transition state for the gas-phase protolysis reaction SiH2I2 + (CH3)3CNH2 → SiH2INHC(CH3)3 + HI, reaction path with spin multiplicity 1 by ωB97X-D3(BJ) => length of the breaking Si–I bond 3.75 Å, MBO(Si–I) for the breaking bond 0.06, length of the breaking H–N bond 1.49 Å, MBO(H–N) for the breaking bond 0.21, interatomic distance R(Si-N) of the incipient bond 1.76 Å, Mayer's bond order for the nascent silicon-nitrogen bond 1.01